Relaxed structures from a DFT study of P on In's site near the interface of Al2O3 on In-terminated InP(001)

They can include metastable forms and reference structures, such as a clean host or a free molecule. Learned potentials proposed many of the starting structures, and made any amorphous part.

A periodic cell (Al58H2In55O98P49, charge -1, net moment 1 μB), relaxed in r2SCAN:
262
Lattice="11.8136 0 0 0 11.8136 0 0.3338 0.4991 31.6408" pbc="T T T"
In 6.466 5.728 0.01
In 0.522 0.133 0.092
O 7.919 10.857 0.107
In 8.998 3.065 0.156
In 2.777 3.324 0.233
In 11.508 6.314 0.172
In 6.088 0.044 0.434
In 8.952 9.247 0.932
In 2.963 9.097 1.016
P 4.537 4.765 1.551
P 7.425 1.79 1.703
P 10.304 4.654 1.697
P 1.579 1.721 1.828
P 1.376 7.415 1.837
P 7.331 7.504 1.764
P 10.669 10.796 1.877
P 4.575 10.653 2.048
In 8.981 0.329 3.223
In 11.842 3.195 3.194
In 5.91 3.285 3.158
In 3.08 6.084 3.227
In 8.864 6.11 3.259
In 0.079 9.116 3.329
In 3.006 0.347 3.421
In 6.009 9.011 3.39
P 1.565 4.625 4.684
P 7.393 4.659 4.74
P 10.378 7.596 4.711
P 7.552 10.57 4.7
P 4.589 1.785 4.782
P 10.412 1.766 4.757
P 4.443 7.598 4.78
P 1.574 10.572 4.801
In 6.086 0.231 6.217
In 3.013 3.191 6.231
In 8.924 3.217 6.205
In 0.101 6.148 6.158
In 5.959 6.145 6.246
In 11.779 0.146 6.264
In 3.031 9.115 6.281
In 9.048 9.162 6.264
P 1.516 1.687 7.651
P 4.451 4.694 7.706
P 10.4 4.71 7.659
P 1.512 7.636 7.69
P 7.463 7.658 7.651
P 4.538 10.615 7.699
P 7.501 1.76 7.752
P 10.226 10.735 7.829
In 11.773 9.175 9.043
In 11.823 3.152 9.099
In 8.92 6.187 9.148
In 3.003 0.258 9.162
In 5.954 3.219 9.162
In 2.971 6.159 9.164
In 6.025 9.134 9.165
P 8.274 0.897 9.779
P 4.476 1.735 10.637
P 10.271 1.682 10.586
P 1.466 4.661 10.614
P 7.435 4.718 10.625
P 4.495 7.63 10.62
P 10.426 7.63 10.623
P 1.488 10.569 10.587
P 7.517 10.611 10.652
In 2.953 9.08 12.036
In 6.009 0.274 12.08
In 2.959 3.203 12.068
In 8.916 3.245 12.089
In 11.849 6.144 12.132
In 5.968 6.17 12.129
In 8.915 9.047 12.094
In 11.793 11.997 12.074
P 1.429 1.769 13.531
P 4.441 10.565 13.456
P 7.453 1.79 13.575
P 4.459 4.657 13.562
P 10.383 4.675 13.644
P 1.51 7.646 13.608
P 10.321 10.545 13.614
P 7.479 7.594 13.65
In 2.98 0.254 14.862
In 5.962 9.189 14.941
In 2.989 6.124 15.03
In 8.9 0.311 15.056
In 5.916 3.18 15.06
In 11.753 9.03 15.102
In 11.822 3.197 15.152
In 8.925 6.081 15.18
P 4.596 1.465 16.423
P 4.598 7.593 16.428
P 1.392 10.742 16.363
P 7.264 10.772 16.459
P 7.398 4.57 16.645
P 1.552 4.699 16.58
P 10.391 1.654 16.657
P 10.476 7.456 16.742
In 2.954 9.123 17.431
In 8.799 9.126 17.533
In 3.024 2.932 17.643
In 6.299 6.439 17.955
In 0.307 0.426 18.172
In 8.815 2.987 18.161
In 6.016 0.346 18.431
In 0.452 6.159 18.442
O 1.483 7.943 18.356
O 7.283 8.107 18.602
O 1.488 2.02 18.78
O 7.747 1.394 19.141
O 4.413 3.299 19.151
H 9.579 4.05 19.296
O 2.647 10.144 19.302
O 8.592 10.239 19.362
O 3.339 5.971 19.664
Al 1.287 8.992 19.737
O 4.29 0.666 19.753
O 5.597 10.228 19.811
O 0.662 4.587 19.903
Al 7.108 9.291 19.918
Al 4.564 4.807 19.989
O 6.037 5.814 19.965
O 11.391 9.334 19.988
O 11.51 11.779 20.104
Al 1.081 2.909 20.232
Al 10.069 10.651 20.322
Al 3.945 10.829 20.316
O 11.688 6.936 20.626
Al 4.337 2.215 20.736
Al 7.916 1.405 20.95
O 11.369 2.459 21.004
O 6.207 2.164 21.125
Al 3.038 6.787 21.137
O 2.226 8.311 21.093
O 2.553 2.915 21.224
O 9.485 0.444 21.334
Al 0.393 5.483 21.389
O 7.116 8.225 21.385
Al 6.154 6.705 21.533
Al 10.926 8.329 21.494
O 4.707 4.003 21.582
O 9.531 9.541 21.609
O 8.485 3.048 21.698
Al 11.333 0.788 21.795
O 3.145 10.629 21.985
Al 10.212 3.245 22.132
Al 6.647 3.663 22.121
O 2.06 5.63 22.13
O 4.49 6.891 22.136
O 7.255 11.939 22.134
O 4.226 1.157 22.34
O 10.871 4.876 22.398
O 1.2 0.888 22.548
Al 3.019 4.057 22.585
O 6.867 5.429 22.553
O 9.819 7.377 22.631
Al 2.12 9.237 22.62
Al 8.428 8.561 22.678
O 0.3 9.046 22.675
Al 5.902 1.056 22.806
Al 8.904 11.509 23.007
Al 2.811 12.111 22.997
O 10.8 11.457 23.212
O 10.925 2.289 23.449
O 6.437 2.665 23.572
Al 10.189 6.009 23.647
O 1.563 3.706 23.762
O 2.84 8.086 23.786
O 4.099 4.725 23.873
O 8.496 9.975 23.86
Al 0.985 2.021 23.956
Al 3.772 6.543 23.975
O 7.568 7.696 24.023
Al 11.727 10.212 23.977
O 8.76 1.107 24.152
O 1.745 10.321 24.234
Al 7.158 6.011 24.252
O 8.871 5.183 24.447
O 2.742 1.206 24.545
O 6.087 0.42 24.58
O 11.665 6.343 24.594
Al 7.258 1.73 24.8
Al 1.129 5.085 24.868
O 5.273 6.839 24.85
Al 10.229 1.628 25.099
Al 8.132 8.947 25.29
Al 2.358 8.961 25.252
O 12.017 1.408 25.413
Al 4.985 4.513 25.384
O 6.721 4.748 25.419
O 2.562 5.939 25.384
O 10.952 9.553 25.41
O 6.321 9.557 25.578
O 9.404 7.58 25.759
Al 8.455 4.122 25.901
Al 11.32 7.751 25.876
O 10.154 3.31 25.981
Al 5.371 8.156 26.05
Al 3.65 1.365 26.063
O 4.572 2.93 26.128
Al 6.041 11.231 26.053
O 7.765 2.49 26.246
O 0.999 4.26 26.45
O 1.202 8.302 26.383
O 3.691 8.733 26.363
O 9.686 0.456 26.484
O 4.526 11.784 26.741
O 8.55 9.718 26.894
Al 10.23 10.511 26.885
Al 0.719 0.958 26.997
O 4.464 5.3 27
Al 2.584 5.067 27.143
Al 11.372 3.575 27.246
O 11.062 6.518 27.2
Al 9.296 6.635 27.243
O 6.532 7.441 27.237
O 12.034 11.155 27.238
O 2.358 1.418 27.311
O 8.609 5.041 27.442
O 6.902 12.074 27.401
Al 8.388 1.281 27.593
Al 2.565 8.067 27.751
Al 4.785 3.619 27.894
O 11.507 1.976 28.043
O 1.894 6.406 28.108
Al 5.528 6.31 28.261
Al 7.628 8.857 28.253
O 3.044 3.771 28.365
O 10.783 9.417 28.416
O 4.127 7.522 28.538
Al 5.364 12.133 28.538
O 4.864 2.045 28.619
O 6.128 4.611 28.641
Al 12.055 6.118 28.566
O 6.048 9.676 28.604
O 8.815 7.472 28.66
O 8.526 2.669 28.758
O 11.65 4.413 28.824
Al 0.387 10.351 28.775
Al 3.045 1.898 28.944
Al 7.858 4.25 28.916
O 1.977 9.504 28.857
O 9.207 12.121 29.032
O 3.666 11.922 29.337
Al 10.659 1.208 29.43
Al 5.149 8.541 29.564
Al 9.986 8.4 29.68
O 11.441 7.1 29.809
O 8.445 9.542 29.755
O 6.108 7.085 29.919
O 11.79 11.695 29.903
Al 3.002 10.483 29.979
Al 8.044 11.212 30.001
O 6.438 12.011 30.018
O 1.723 2.136 30.143
Al 0.564 3.486 30.184
O 8.118 4.841 30.61
O 10.905 2.478 30.728
O 4.157 9.356 30.714
H 4.274 3.02 30.846
O 1.287 4.74 31.186
O 10.38 8.472 31.424
O 2.109 10.826 31.442

A periodic cell (Al58H2In55O98P49, charge +1, net moment 1 μB), relaxed in HSE06:
262
Lattice="11.8136 0 0 0 11.8136 0 0.3338 0.4991 31.6408" pbc="T T T"
In 6.434 5.7 0.014
In 0.531 0.133 0.068
In 8.983 3.049 0.142
O 7.863 10.8 0.114
In 2.747 3.306 0.241
In 11.49 6.294 0.173
In 6.071 0.017 0.435
In 8.918 9.205 0.903
In 2.941 9.084 0.984
P 4.53 4.726 1.589
P 7.421 1.761 1.708
P 10.292 4.629 1.71
P 1.366 7.407 1.849
P 7.33 7.452 1.805
P 1.566 1.694 1.851
P 10.642 10.764 1.857
P 4.557 10.621 2.055
In 8.972 0.296 3.195
In 11.832 3.185 3.188
In 5.917 3.251 3.164
In 3.069 6.069 3.22
In 8.857 6.051 3.285
In 0.052 9.105 3.307
In 3.011 0.321 3.419
In 5.988 8.977 3.372
P 1.554 4.612 4.693
P 10.374 7.574 4.721
P 7.518 10.566 4.698
P 4.589 1.766 4.808
P 10.373 1.754 4.758
P 7.394 4.588 4.802
P 4.433 7.573 4.793
P 1.551 10.553 4.803
In 6.046 0.186 6.223
In 11.835 0.232 6.201
In 3.011 3.188 6.225
In 0.09 6.125 6.157
In 5.949 6.119 6.238
In 8.951 9.089 6.199
In 8.927 3.161 6.278
In 3.007 9.087 6.262
P 1.51 1.706 7.679
P 4.482 4.649 7.717
P 10.384 4.703 7.679
P 1.52 7.599 7.692
P 7.437 7.643 7.671
P 4.487 10.606 7.693
P 10.361 10.591 7.722
P 7.524 1.619 7.911
In 11.805 3.164 9.111
In 8.912 6.184 9.149
In 11.856 9.092 9.136
In 5.998 9.161 9.12
In 2.987 0.256 9.162
P 8.857 0.309 9.199
In 5.941 3.212 9.231
In 3.004 6.141 9.164
P 10.171 1.613 10.528
P 7.548 10.809 10.518
P 4.428 1.753 10.648
P 1.45 4.676 10.613
P 7.422 4.735 10.631
P 10.388 7.64 10.634
P 4.51 7.662 10.611
P 1.487 10.591 10.611
In 11.787 0.199 12.098
In 5.973 0.357 12.098
In 2.938 3.244 12.095
In 8.854 3.243 12.095
In 5.958 6.201 12.138
In 11.843 6.162 12.143
In 2.959 9.09 12.052
In 8.941 9.162 12.062
P 4.472 10.584 13.428
P 1.417 1.79 13.526
P 7.434 1.803 13.593
P 4.454 4.69 13.559
P 10.373 4.657 13.596
P 1.505 7.662 13.602
P 7.482 7.675 13.575
P 10.323 10.587 13.623
In 2.997 0.281 14.858
In 2.984 6.146 15.042
In 5.97 9.212 14.953
In 8.888 0.324 15.084
In 5.897 3.222 15.083
In 8.935 6.132 15.125
In 11.76 9.053 15.113
In 11.81 3.217 15.163
P 1.405 10.768 16.348
P 4.6 1.486 16.419
P 4.596 7.616 16.414
P 7.261 10.784 16.466
P 10.381 1.679 16.647
P 7.414 4.622 16.602
P 1.553 4.708 16.574
P 10.481 7.471 16.706
In 2.95 9.137 17.436
In 8.796 9.122 17.532
In 3.021 2.936 17.659
In 6.295 6.452 17.96
In 0.297 0.451 18.168
In 8.795 3 18.159
O 1.47 7.969 18.341
In 6.024 0.347 18.465
In 0.518 6.158 18.484
O 7.271 8.122 18.583
O 1.476 2.038 18.77
O 7.743 1.409 19.136
O 4.402 3.313 19.148
H 9.542 4.081 19.275
O 2.674 10.138 19.294
O 8.609 10.229 19.342
O 4.297 0.676 19.742
O 3.307 5.97 19.671
Al 1.3 9.001 19.745
O 5.623 10.26 19.802
O 0.654 4.58 19.91
O 6.008 5.828 19.945
Al 7.121 9.293 19.919
Al 4.54 4.814 20.002
O 11.412 9.342 20
O 11.495 11.79 20.073
Al 1.082 2.904 20.245
Al 10.075 10.645 20.325
Al 3.957 10.841 20.322
O 11.698 6.928 20.608
Al 4.345 2.223 20.747
Al 7.923 1.41 20.957
O 11.369 2.455 21.007
O 6.212 2.171 21.118
O 2.236 8.316 21.09
O 2.558 2.915 21.226
Al 3.029 6.785 21.154
O 9.486 0.433 21.329
Al 0.386 5.479 21.398
O 7.114 8.217 21.372
Al 6.151 6.699 21.529
Al 10.935 8.322 21.491
O 4.705 4 21.582
O 9.526 9.515 21.584
O 8.494 3.045 21.692
Al 11.331 0.787 21.799
O 3.144 10.634 21.975
Al 10.216 3.24 22.14
Al 6.654 3.657 22.125
O 2.051 5.625 22.134
O 4.49 6.88 22.13
O 7.263 11.95 22.138
O 4.238 1.145 22.334
O 10.869 4.873 22.404
O 1.2 0.89 22.545
O 6.871 5.424 22.54
Al 3.013 4.058 22.594
O 9.828 7.369 22.624
Al 2.124 9.239 22.621
Al 8.433 8.548 22.671
O 0.306 9.033 22.673
Al 5.91 1.053 22.817
Al 8.909 11.507 23.009
Al 2.813 12.115 22.993
O 10.807 11.438 23.189
O 10.926 2.278 23.449
O 6.453 2.655 23.568
Al 10.19 6.011 23.656
O 1.562 3.703 23.767
O 2.848 8.081 23.776
O 8.503 9.963 23.844
O 4.099 4.728 23.872
Al 0.982 2.018 23.956
Al 3.776 6.541 23.978
O 7.568 7.691 24.017
Al 11.731 10.2 23.969
O 8.775 1.094 24.163
Al 7.167 6.003 24.243
O 1.749 10.309 24.222
O 8.87 5.182 24.448
O 2.743 1.204 24.542
O 6.099 0.42 24.589
O 11.666 6.34 24.599
Al 7.273 1.724 24.8
Al 1.132 5.086 24.87
O 5.274 6.831 24.858
Al 10.228 1.637 25.116
Al 2.363 8.95 25.241
Al 8.139 8.947 25.284
O 12.014 1.419 25.418
Al 4.981 4.537 25.391
O 6.721 4.746 25.412
O 2.568 5.935 25.384
O 10.96 9.556 25.411
O 6.329 9.562 25.594
O 9.408 7.579 25.753
Al 8.453 4.126 25.906
Al 11.324 7.754 25.874
O 10.156 3.318 25.989
Al 3.647 1.381 26.063
O 4.558 2.952 26.137
Al 5.377 8.156 26.052
Al 6.046 11.239 26.067
O 7.775 2.489 26.243
O 1.209 8.303 26.377
O 3.695 8.736 26.353
O 9.69 0.465 26.508
O 0.996 4.276 26.456
O 4.537 11.814 26.753
O 8.563 9.716 26.891
Al 10.237 10.514 26.884
Al 0.713 0.97 27
O 4.46 5.313 27.012
Al 2.58 5.077 27.142
Al 11.374 3.587 27.249
O 11.06 6.534 27.206
Al 9.296 6.64 27.238
O 12.027 11.171 27.245
O 2.354 1.425 27.311
O 6.529 7.45 27.253
O 8.604 5.049 27.443
O 6.902 12.083 27.421
Al 8.388 1.291 27.603
Al 2.571 8.078 27.741
Al 4.773 3.638 27.895
O 11.514 1.993 28.057
O 1.901 6.42 28.109
Al 5.521 6.319 28.265
Al 7.646 8.857 28.252
O 3.033 3.784 28.37
O 10.795 9.421 28.425
O 4.131 7.544 28.536
Al 5.359 12.173 28.539
O 4.853 2.075 28.639
O 6.122 4.623 28.645
Al 12.062 6.131 28.559
O 6.088 9.676 28.649
O 8.822 7.47 28.662
O 8.528 2.683 28.762
O 11.656 4.428 28.829
O 1.981 9.523 28.85
Al 0.39 10.363 28.773
Al 3.037 1.915 28.937
Al 7.848 4.256 28.912
O 9.187 12.137 29.061
O 3.667 11.942 29.339
Al 10.648 1.215 29.426
Al 5.156 8.544 29.568
Al 9.997 8.395 29.675
O 11.466 7.103 29.821
O 8.473 9.541 29.759
O 11.785 11.707 29.908
O 6.077 7.072 29.951
Al 3.009 10.496 29.962
Al 8.015 11.199 29.99
O 6.423 12.032 30.032
O 1.724 2.144 30.161
Al 0.555 3.488 30.179
O 8.091 4.821 30.633
O 10.893 2.485 30.732
O 4.153 9.364 30.712
H 4.274 3.045 30.87
O 1.266 4.717 31.225
O 10.351 8.42 31.435
O 2.114 10.833 31.432

A periodic cell (Al58H2In55O98P49), relaxed in HSE06:
262
Lattice="11.8136 0 0 0 11.8136 0 0.3338 0.4991 31.6408" pbc="T T T"
In 6.419 5.696 0.019
In 0.501 0.123 0.071
O 7.829 10.779 0.122
In 8.965 3.043 0.152
In 11.465 6.301 0.183
In 2.734 3.301 0.253
In 6.038 11.815 0.447
In 8.893 9.192 0.921
In 2.909 9.076 0.983
P 4.505 4.731 1.583
P 7.394 1.751 1.702
P 10.269 4.63 1.708
P 1.518 1.693 1.835
P 7.3 7.438 1.806
P 1.338 7.407 1.858
P 10.618 10.75 1.858
P 4.505 10.617 2.067
In 8.938 0.276 3.197
In 5.881 3.238 3.161
In 11.812 3.195 3.197
In 3.041 6.061 3.233
In 8.821 6.031 3.296
In 11.827 9.095 3.331
In 2.914 0.3 3.425
In 5.944 8.96 3.371
P 10.343 1.757 4.735
P 1.528 4.616 4.71
P 10.345 7.544 4.723
P 7.474 10.545 4.67
P 4.496 1.763 4.751
P 7.368 4.56 4.801
P 4.395 7.564 4.806
P 1.462 10.556 4.859
In 5.955 0.191 6.15
In 2.982 3.178 6.244
In 5.926 6.094 6.241
In 11.865 6.107 6.198
In 8.896 9.052 6.182
In 11.782 0.308 6.262
In 8.929 3.151 6.293
In 2.961 9.085 6.285
P 1.492 1.734 7.726
P 4.487 4.615 7.732
P 10.409 4.647 7.72
P 1.456 7.628 7.724
P 7.409 7.602 7.674
P 4.475 10.573 7.681
P 7.482 1.525 7.768
P 10.21 10.63 7.76
P 8.15 11.28 8.393
In 2.982 0.228 9.144
In 8.904 6.139 9.135
In 5.998 3.163 9.235
In 2.985 6.133 9.166
In 5.932 9.077 9.155
In 11.817 9.141 9.233
In 11.79 3.125 9.287
P 10.245 1.564 10.51
P 7.523 10.661 10.458
P 4.447 1.726 10.63
P 1.503 4.691 10.639
P 4.48 7.593 10.638
P 10.388 7.593 10.643
P 7.481 4.671 10.655
P 1.494 10.623 10.658
In 6.051 0.355 12.043
In 9.059 3.169 12.034
In 11.806 0.367 12.086
In 2.99 3.242 12.101
In 6.006 6.159 12.125
In 2.977 9.092 12.052
In 8.984 9.151 12.064
In 11.887 6.156 12.163
P 4.536 10.583 13.395
P 7.503 1.816 13.545
P 1.519 1.799 13.586
P 4.503 4.679 13.574
P 10.412 4.67 13.624
P 1.536 7.672 13.621
P 7.516 7.657 13.571
P 10.385 10.609 13.588
In 3.08 0.265 14.863
In 6.004 9.2 14.934
In 8.914 0.307 15.04
In 3.019 6.14 15.035
In 5.966 3.199 15.055
In 8.97 6.13 15.126
In 11.78 9.077 15.098
In 11.859 3.223 15.159
P 1.448 10.771 16.343
P 4.656 1.493 16.434
P 4.625 7.616 16.413
P 7.288 10.781 16.453
P 10.405 1.67 16.624
P 7.45 4.616 16.603
P 1.587 4.716 16.584
P 10.508 7.486 16.708
In 2.969 9.127 17.433
In 8.813 9.124 17.522
In 3.048 2.936 17.646
In 6.322 6.445 17.949
In 0.317 0.459 18.145
In 8.83 2.989 18.14
In 6.044 0.353 18.447
O 1.494 7.963 18.353
In 0.506 6.167 18.458
O 7.296 8.115 18.585
O 1.499 2.041 18.767
O 7.761 1.411 19.136
O 4.417 3.313 19.154
H 9.577 4.048 19.281
O 2.694 10.134 19.299
O 8.625 10.227 19.342
O 4.317 0.675 19.749
O 3.331 5.974 19.676
Al 1.319 9.003 19.745
O 5.638 10.255 19.805
O 0.665 4.589 19.902
O 6.028 5.828 19.946
Al 7.136 9.291 19.91
Al 4.559 4.816 20
O 11.432 9.349 20.01
O 11.506 11.796 20.059
Al 1.097 2.914 20.233
Al 10.09 10.646 20.317
Al 3.976 10.839 20.319
O 11.702 6.934 20.613
Al 4.357 2.225 20.74
Al 7.938 1.415 20.95
O 11.389 2.459 21.009
O 6.226 2.173 21.12
O 2.246 8.318 21.098
O 2.568 2.92 21.224
Al 3.043 6.788 21.152
O 9.502 0.438 21.326
Al 0.397 5.484 21.389
O 7.128 8.22 21.372
Al 6.163 6.703 21.525
Al 10.947 8.327 21.494
O 4.719 4.004 21.584
O 9.541 9.524 21.588
O 8.507 3.049 21.694
Al 11.347 0.783 21.779
O 3.157 10.64 21.98
Al 10.23 3.242 22.136
Al 6.665 3.661 22.122
O 2.061 5.63 22.134
O 4.503 6.886 22.134
O 7.279 11.956 22.136
O 4.249 1.158 22.336
O 10.88 4.877 22.399
O 1.208 0.892 22.542
O 6.882 5.428 22.54
Al 3.023 4.061 22.59
O 9.835 7.374 22.628
Al 2.133 9.245 22.623
Al 8.441 8.553 22.668
O 0.316 9.034 22.681
Al 5.924 1.061 22.807
Al 8.924 11.509 23.002
Al 2.825 12.127 22.987
O 10.82 11.444 23.186
O 10.933 2.293 23.457
O 6.467 2.66 23.567
Al 10.197 6.01 23.65
O 1.571 3.705 23.766
O 2.857 8.086 23.78
O 8.509 9.968 23.843
O 4.105 4.732 23.871
Al 0.982 2.021 23.952
Al 3.782 6.545 23.972
O 7.571 7.696 24.016
Al 11.738 10.205 23.971
O 8.786 1.092 24.162
Al 7.176 6.007 24.242
O 1.754 10.311 24.229
O 8.878 5.187 24.449
O 2.747 1.209 24.54
O 6.106 0.423 24.584
O 11.668 6.341 24.601
Al 7.283 1.723 24.794
Al 1.136 5.087 24.866
O 5.275 6.834 24.862
Al 10.233 1.642 25.116
Al 2.364 8.951 25.243
Al 8.139 8.952 25.281
O 12.018 1.417 25.417
Al 4.984 4.547 25.391
O 6.725 4.753 25.412
O 2.57 5.937 25.383
O 10.961 9.56 25.411
O 6.326 9.566 25.591
O 9.408 7.584 25.755
Al 8.455 4.128 25.906
Al 11.323 7.755 25.874
O 10.156 3.321 25.99
Al 3.646 1.389 26.061
O 4.559 2.959 26.134
Al 5.375 8.16 26.052
Al 6.044 11.245 26.062
O 7.776 2.49 26.239
O 1.208 8.304 26.377
O 3.694 8.739 26.358
O 9.69 0.468 26.512
O 0.996 4.278 26.453
O 4.534 11.819 26.746
O 8.558 9.721 26.887
Al 10.235 10.515 26.883
Al 0.711 0.972 27.002
O 4.459 5.318 27.012
Al 2.578 5.081 27.141
Al 11.374 3.591 27.25
O 11.059 6.537 27.209
Al 9.295 6.643 27.238
O 12.026 11.172 27.244
O 2.352 1.431 27.308
O 6.525 7.454 27.254
O 8.604 5.052 27.443
O 6.896 12.085 27.42
Al 8.383 1.292 27.603
Al 2.567 8.08 27.743
Al 4.77 3.641 27.893
O 11.506 1.995 28.053
O 1.897 6.422 28.109
Al 7.638 8.861 28.248
Al 5.518 6.323 28.268
O 3.032 3.788 28.367
O 10.788 9.424 28.422
O 4.125 7.544 28.539
Al 5.353 12.174 28.538
O 4.847 2.076 28.634
O 6.119 4.625 28.642
Al 12.059 6.135 28.566
O 6.077 9.677 28.647
O 8.815 7.474 28.66
O 8.523 2.687 28.755
O 11.652 4.43 28.828
O 1.975 9.524 28.847
Al 0.384 10.365 28.773
Al 3.03 1.921 28.938
Al 7.845 4.259 28.913
O 9.173 12.142 29.069
O 3.659 11.943 29.334
Al 10.636 1.221 29.423
Al 5.149 8.545 29.571
Al 9.985 8.4 29.675
O 8.464 9.547 29.749
O 11.463 7.112 29.824
O 6.072 7.074 29.949
O 11.768 11.708 29.903
Al 3.001 10.498 29.96
Al 8.001 11.2 29.998
O 6.408 12.033 30.035
O 1.708 2.141 30.147
Al 0.544 3.487 30.184
O 8.081 4.819 30.632
O 10.877 2.487 30.728
O 4.143 9.365 30.712
H 4.246 3.026 30.87
O 1.258 4.715 31.223
O 10.325 8.418 31.434
O 2.093 10.83 31.421
